Simulation summary

optB88-vdW predicts that CaRuO4 in I41/a has a net spin moment of 0.00 μB per atom.
DFT-PBEsol predicts that ε-Ti₂N ((110)-plane biaxial strain: -1%) has a density of states within about 0.2 eV of the Fermi energy of 0.474 states/eV per atom, a strain-induced change in total energy of 3.929 meV atom⁻¹ and a mean in-plane stress (negative in compression) of -5.333 GPa.
DFT-PBEsol gives KBiSSe in R3m a C33 of 58.85 GPa, a C44 of 24.88 GPa, a νH of 0.257, a longitudinal wave velocity of the polycrystalline aggregate of 3.594 km/s, a transverse wave speed cT in a polycrystalline solid of 2.055 km/s and a θD from the mean sound velocity of 223.5 K.
DFT-PBEsol predicts that PdCo₈ in I4/mmm ((001)-plane biaxial strain: +2%) has a lowest zone-centre optic mode frequency (negative when imaginary) of 136.8 1/cm.
vdW-DF3-opt1 predicts that CuHg2InSe4 in Cm has a volume per atom of 26.6 Å^3/atom.
PET-OMat-S+D3(BJ) (machine-learned potential) predicts that NBrCl in P-1 has a volume per atom of 27.9 Å^3/atom.
r2SCAN+SOC predicts that W4TiC5 in Amm2 has a density of states within about 0.2 eV of the Fermi energy of 0.514 states/eV per atom.
DFT-PBEsol gives ordered Sc₀.₈Al₀.₂N in Immm (remark: doubtful) a lowest zone-centre optic mode frequency (negative when imaginary) of 90.75 1/cm.